r2SCAN+SOC predicts that the Sc2AgGa2(010) surface [C2/m] (film 6.3 angstroms in thickness) has a calculated band gap of 0.0 eV.
HLE17 predicts that tungsten trioxide [P21/m] has a calculated band gap of 0.9 eV. Experimentally, WO3 (P21/c) has a band gap of 2.7 eV.